First-principles data

Task: estimate the MACE-MPA-0 (machine-learned potential) result for Y3Ag (P4/mmm, #123).
Answer: largest normal-mode wavenumber at the simulation cell's Brillouin-zone center 120.6 cm^-1

Q: What does r²SCAN give for LiCuIn2Te4 (I-4, #82)?
A: The largest normal-mode wavenumber at the simulation cell's Brillouin-zone center is 336.4 cm^-1 and the ΔH_mix relative to CuInTe2 (I-42d) and LiInTe2 (I-42d) is 6.125 meV/atom.

Task: estimate the PET-OMat-S (machine-learned potential) result for magnesium sulfide (F-43m, #216).
Answer: largest normal-mode wavenumber at the simulation cell's Brillouin-zone center 330.4 cm^-1

Q: What does r2SCAN+D3(BJ)-ATM give for Mg2CdZnSe4 (Pmm2)?
A: The largest normal-mode wavenumber at the simulation cell's Brillouin-zone center is 298.7 cm^-1.

Q: What does PET-OMAD-S (machine-learned potential) give for CuAlS2 (R-3m)?
A: The largest normal-mode wavenumber at the simulation cell's Brillouin-zone center is 478.4 cm^-1.

Task: estimate the HSE result for CdZn3SeS3 (Amm2).
Answer: largest normal-mode wavenumber at the simulation cell's Brillouin-zone center 310.3 cm^-1

When MnO (Fm-3m) is measured, the ordered moment is 5 μB (for Mn, neutron diffraction).
Task: estimate the r²SCAN result for MnO (Cmc21).
Answer: largest normal-mode wavenumber at the simulation cell's Brillouin-zone center 498.0 cm^-1 and maximum atom-resolved spin moment 4.079 μB

Task: estimate the SevenNet-l3i5 (machine-learned potential) result for magnesium hafnate (R3c, #161).
Answer: largest normal-mode wavenumber at the simulation cell's Brillouin-zone center 724.1 cm^-1